Computed values

formula & symmetry & case & measured & method & result \\
\hline
γ-nickel orthosilicate & - & - & - & B3LYP & computed band gap 4.72 eV \\
gray tin (tin) & - & - & zone-centre TO phonon 5.897 THz (α (diamond)), zone-centre LO phonon 197 cm⁻¹ (α, 300 K) & MS2 & TO(Γ) frequency 176 cm⁻¹; long-wavelength LO phonon frequency ω_LO 176 cm⁻¹ \\
AlAu2Hf & Fm-3m & - & - & PET-OMATPES (a learned potential that was trained on r2SCAN), at its own relaxed structure and not DFT's & atomic volume 17.6 A^3/atom \\
K2S (potassium sulphide) & Fm-3m & geometry: r2SCAN-rVV10 & - & DD-r2SCANH & computed band gap 4.76 eV \\
LaRhO3 (lanthanum rhodate) & Pnma & - & - & LDA & formation energy -2.46 eV/atom \\
Tl2Te (thallium(I) telluride) & C2/c & - & - & HSE06 & a-axis length 16.101 Å; b 9.125 Å; lattice constant c 32.025 Å; unit cell parameter beta 98.98 degrees \\
Sr(N3)2 (strontium azide) & Fddd & - & - & r2SCAN+rVV10 & computed min. direct gap 4.17 eV \\
SrSeO4 & P21/c & - & formation enthalpy -1143 kJ/mol (298 K) & MS2 & formation energy -1.77 eV/atom \\